Simulation summary

formula & symmetry & case & method & ΔM$_{tot}$ of the cell on adding one Si atom [μ_B] \\
\hline
Ta$_3$Al$_2$N & P4$_1$32 & silicon interstitial & DFT (r2SCAN) & 0.00 \\
Ni$_7$B$_3$ & P6$_3$mc & silicon interstitial & DFT (r2SCAN) & 0.00 \\
Gd$_2$Mo$_3$O$_{12}$ & P$\bar{4}$2$_1$m & silicon interstitial & DFT (r2SCAN) & 2 \\